Task: estimate the r²SCAN+D3(BJ) result for rhombohedral VTi2Se6 (R-3, rhombohedral) (fixed SnTi2Se6 cell).
Answer: mean density of states in a window of roughly ±0.2 eV centred on EF 0.376 states/eV per atom, spin polarisation near the Fermi level 63.50 % and max. atomic spin moment ms 1.520 μ_B

Task: estimate the BEEF-vdW result for hexagonal Sc2SbBi (P63/mmc, hexagonal) (under biaxial strain of +1.5% in the (0001) plane).
Answer: mean density of states in a window of roughly ±0.2 eV centred on EF 0.234 states/eV per atom, energy relative to the unstrained structure 3.268 meV atom⁻¹ and average in-plane stress (tensile positive) 1.254 GPa

Q: What does HSE06 give for Zn3Cu (I4/mmm)?
A: The mean density of states in a window of roughly ±0.2 eV centred on EF is 0.204 states/eV per atom and the Fermi-surface average of vF is 13.53 10⁵ m/s.

Task: estimate the HSE06 result for TiPt2Ni (P4/mmm).
Answer: mean density of states in a window of roughly ±0.2 eV centred on EF 0.159 states/eV per atom and Fermi-surface average of vF 4.256 10⁵ m/s

Task: estimate the optPBE-vdW result for cubic Cr2Ni (Fd-3m, cubic).
Answer: mean density of states in a window of roughly ±0.2 eV centred on EF 1.049 states/eV per atom

Q: What does PBEsol give for rhombohedral TiMoC (R-3m, rhombohedral)?
A: The mean density of states in a window of roughly ±0.2 eV centred on EF is 0.841 states/eV per atom, the polarization-averaged intraband plasma energy is 3.428 eV, the basal-plane Drude plasma energy ħω_p is 3.876 eV, the c-axis unscreened plasma energy is 2.279 eV, the bulk resistivity × MFP, directional mean is 12.12 10⁻¹⁶ Ω m² and the in-plane ρ0 × λ (⊥ c) is 9.729 10⁻¹⁶ Ω m².

Task: estimate the HSE06 result for tetragonal LaAg2Al2 (I4/mmm, tetragonal) (uniaxially strained by +3% along [110], zero transverse strain).
Answer: mean density of states in a window of roughly ±0.2 eV centred on EF 0.450 states/eV per atom, energy relative to the unstrained structure 6.714 meV atom⁻¹ and σ (uniaxial, tension positive) 3.136 GPa

Q: What does PBEsol give for orthorhombic V4CN3 (Cmm2, orthorhombic)?
A: The mean density of states in a window of roughly ±0.2 eV centred on EF is 0.573 states/eV per atom, the VRH shear modulus G is 243.6 GPa, the Young's modulus E in the Hill approximation is 591.8 GPa, the Poisson's ratio (Voigt–Reuss–Hill average) is 0.215, the vL (polycrystal) is 10.31 km/s and the S-wave velocity of the polycrystalline material is 6.217 km/s.